DFT results

Within DD-PBE0 on HSE06 geometries, B on C's site next to N on C's site in 3C-SiC (space group F-43m) (3C polytype, charge +1, spin 1/2, about Cs symmetry, nucleus: Si with 2 C at 1.87 Å, 1 B at 1.91 Å and 1 N at 1.92 Å, 1.91 Å from the atom with the most spin) is found to have a net spin on the atom (in its Voronoi cell) of 0.002 electrons.
The phosphorus-bismuth pair (PGe–BiGe) in Ge (germanium) (at the measured lattice, charge +1, spin 1/2, about Cs symmetry, nucleus: Ge with 4 Ge at 2.43 to 2.44 Å, 3.76 Å from the atom with the most spin, mean of 2 alike) was studied in DD-PBE0 on HSE06 geometries (remark: this charge is never the stable one), where its net spin on the atom (in its Voronoi cell) equals 0.012 electrons.
Within r2SCAN on HSE06 geometries, Au on Si's site next to interstitial vanadium (V, which isn't a vacancy) in diamond cubic Si (space group Fd-3m) (charge 0, spin 1, about C3v symmetry, nucleus: Si with 3 Si at 2.34 to 2.41 Å, 1 Au at 2.44 Å and 1 V at 2.74 Å, 2.74 Å from the atom with the most spin, mean of 3 alike) is found to have a net spin on the atom (in its Voronoi cell) of -0.037 electrons.
Within r2SCAN on HSE06 geometries, the nitrogen-fluorine pair (NO–FO) in ordered Hf<sub>0.5</sub>Zr<sub>0.5</sub>O<sub>2</sub> (space group Pc) (polar orthorhombic phase, Hf and Zr in alternate (001) planes, charge -1, spin 1/2, on the O site with 1 Hf and 2 Zr at a mean 2.11 Å and the O site with 2 Hf and 2 Zr at a mean 2.19 Å, about C1 symmetry, nucleus: F with 2 Zr at 2.17 to 2.33 Å and 1 Hf at 2.25 Å, part of the defect, 2.17 Å from the atom with the most spin) is found to have a net spin on the atom (in its Voronoi cell) of 0.016 electrons.
The sulfur-nitrogen pair (SO–NO) in monoclinic hafnia (space group P2<sub>1</sub>/c) (charge 0, spin 1/2, on the O site with 4 Hf at a mean 2.20 Å and the O site with 3 Hf at a mean 2.08 Å, about C1 symmetry, nucleus: Hf with 6 O at 2.04 to 2.25 Å and 1 N at 2.33 Å, 2.33 Å from the atom with the most spin) was studied in hybrid DFT (HSE06) (remark: this charge is never the stable one), where its net spin on the atom (in its Voronoi cell) equals 0.039 electrons, its net s spin on the atom (in its PAW sphere) equals 0.001 electrons, its net p spin on the atom (in its PAW sphere) equals 0.004 electrons and its net d spin on the atom (in its PAW sphere) equals 0.028 electrons.
The titanium-silicon pair (TiSi–SiN) in beta-silicon nitride (charge 0, spin 1/2, on the N site with 3 Si at a mean 1.73 Å, about Cs symmetry, nucleus: Si with 3 N at 1.85 to 1.99 Å, part of the defect, 2.64 Å from the atom with the most spin) was studied in DD-PBE0 on HSE06 geometries, where its net spin on the atom (in its Voronoi cell) equals 0.011 electrons.